DFT results

According to CHGNet 0.3.0 (machine-learned potential), Na$_3$As (space group P6$_3$/mmc) has a shear modulus (Hill average) of 5.55 GPa, a Young's modulus (Hill average) of 15.10 GPa, an elastic constant C11 of 27.43 GPa, an elastic constant C12 of 19.94 GPa, an elastic constant C13 of 7.07 GPa and an elastic constant C33 of 37.72 GPa.
At the MACE-MPA-0 (machine-learned potential) level, NbZrSnO$_6$ (space group P3m1) shows a shear modulus (Hill average) of 69.49 GPa, a Young's modulus (Hill average) of 179.4 GPa, an elastic constant C11 of 253.5 GPa, an elastic constant C12 of 82.09 GPa, an elastic constant C13 of 109.7 GPa and an elastic constant C33 of 185.2 GPa.